Calculated properties

- uncovered TiN(100) compared with amorphous Al2O3 having an OH density of 7.2 nm⁻², initial uptake of W(CO)6 with no inhibitor, precursor at 10 Pa: transition-state theory on r2SCAN+rVV10 (no better than guessing on published processes) (remark: this method missed its lab check on sticking probabilities; first steps on ideal surfaces, not a film's selectivity; one patch of a glass that a learned potential made; the limits are for a further step that takes 1 s or no time; the slab has a lower form; this approach missed its lab check on selectivity) lower limit of log10 of the uptake rate on TiN(100) over that on Al2O3 (250 °C) 8.3, lower limit of log10 of the uptake rate on TiN(100) over that on Al2O3 (350 °C) 4.7, upper limit of log10 of the uptake rate on TiN(100) over that on Al2O3 (250 °C) 10.5, upper limit of log10 of the uptake rate on TiN(100) over that on Al2O3 (350 °C) 9.5